A surface Al atom (bonded to 3 O, and to C of the adsorbate; 0.7 Å above the adsorbate-free surface's top heavy atom) beside reacted SiMe3(OMe) (split into C3H9OSi (on Al and O) and CH3 (on Al)) on clean α-Al2O3(0001) slab (areal coverage of 0.73 per square nanometer) was studied in HSE06 ΔSCF on r²SCAN+rVV10 geometries (remark: its lab check passed, but had no case like this; its calibration, in a metal, may not carry over; other products may be lower), where its core-level Al 2p3/2 binding energy (from the vacuum level of the adsorbate-free surface, calibrated to one measured line) equals 77.91 eV.